[rev-vdW-DF2//r2SCAN+rVV10] α-cristobalite SiO2(101) with 4.9 single silanols per nm², etch step (*O)3SiF + PF5(g) → (*O)2SiF2 + *OPF4 (PF5 breaking the Si-O back bond), 1.63 nm² cell (remark: r2SCAN+rVV10 missed its lab check on barriers): forward barrier from the adsorbed state = 1.10 eV, energy of the transition state with respect to the infinitely separated reactants = 0.86 eV, E_a,rev = 0.26 eV, E_a,overall (largest value of later-state energy minus earlier-state energy) = 1.10 eV